Task: estimate the hybrid DFT (HSE06) result for the complex formed by a hydrogen interstitial defect and tin substituting for hafnium in monoclinic hafnium oxide (net magnetization 1 μB (q = -2), 0 μB (q = -3)) (remark: one charge is never the lowest (negative U); the pair isn't bound at some charges; such values missed their lab check).
Answer: ΔE_rel at q = -2, initial geometry q = -3 1.24 eV, dimensionless Huang–Rhys coupling constant S for the defect relaxing in charge state -2 from its charge -3 geometry 33, effective phonon energy at charge -2, -2/-3 configuration coordinate 32 meV, ΔE_rel at q = -3, initial geometry q = -2 1.19 eV, dimensionless Huang–Rhys coupling constant S for the defect relaxing in charge state -3 from its charge -2 geometry 33 and effective phonon energy at charge -3, -2/-3 configuration coordinate 30 meV